KNa3Ga4Se6 [C2/m, no. 12] by HSE06 → computed minimum vertical gap between the valence and conduction bands 2.13 eV, bandgap calculated with spin–orbit coupling (SOC) 2.11 eV